Computed values

Compound	Space group	Case	Functional	Result
MnHf₆Ge₂	P6̄2m	-	DFT-r2SCAN	quadrupole coupling size (Ge) 12.7 MHz; highest NQR line (Ge) 2.12 MHz
ScYLa₂S₆	P2₁/c	-	r²SCAN shifted to the HSE06 gap	onset of direct absorption at 1 per μm 3.27 eV; calculated onset above band gap 0.19 eV; onset of direct absorption at 10 per μm 3.60 eV; direct absorption at 589 nm 0.00 per μm; efficiency of an ideal solar cell 0.5 μm thick by direct absorption 2.6 %
Ru₂LaBa₃O₉	P6₃/mmc	99Ru Mössbauer spectrum	DFT-r2SCAN	isomer shift against Ru metal (Ru) -0.06 mm/s; quadrupole coupling (Ru) -0.78 mm/s; field gradient Vzz (Ru) -10.1 ×10²¹ V/m²; field gradient's asymmetry (Ru) 0.07
PuCa₄S₅	I4/mmm	-	DFT-r2SCAN	states at the Fermi level 0.17 per eV per atom
AlNi₃Y₂Ge₄	P4̄m2	-	DFT-r2SCAN	resistivity times mean free path along worst axis 31.3 ×10⁻¹⁶ Ω m²
CoMo₄Zr₉	P6₃/mmc	-	DFT-r2SCAN	elastic constant (C11) 185 GPa; elastic constant (C12) 112 GPa; elastic constant (C13) 106 GPa; elastic constant (C33) 198 GPa; elastic constant (C44) 35.8 GPa
CdPuO₈Te₂	C2/m	-	r²SCAN+rVV10 shifted to the HSE06 gap	onset of direct absorption at 1 per μm 2.97 eV; calculated onset above band gap 0.25 eV; onset of direct absorption at 10 per μm 4.07 eV; direct absorption at 589 nm 0.00 per μm; efficiency of an ideal solar cell 0.5 μm thick by direct absorption 4.1 %
CuRuLa₂	Fm3̄m	-	DFT-r2SCAN	nearest neighbours (La–Cu) 3.11 Å; nearest neighbours (La–Ru) 3.11 Å
NiErP	P6₃/mmc	-	DFT-r2SCAN	interband ε2 (0.5 eV) 23; interband ε2 (0.75 eV) 16; interband ε2 (1 eV) 17; interband ε2 (1.25 eV) 16; interband ε2 (1.5 eV) 13; interband ε2 (2 eV) 14
Rh₂Ca₃Ge₇	Cmmm	-	DFT-r2SCAN	mean Bader charge (Ca) 1.39 e; mean Bader charge (Rh) -0.96 e; mean Bader charge (Ge) -0.32 e
Sn₂Mg₆Si	Immm	-	DFT-r2SCAN	electron mass (along a) 0.13 m_e; electron mass (along b) 0.42 m_e; electron mass (along c) 0.52 m_e
LuHS	P6̄m2	-	r²SCAN shifted to the HSE06 gap	refractive index at long wavelengths 2.66; electronic permittivity 7.07; refractive index at 589 nm 2.81; birefringence at long wavelengths 0.020; birefringence at 589 nm 0.049; onset of direct absorption at 1 per μm 2.99 eV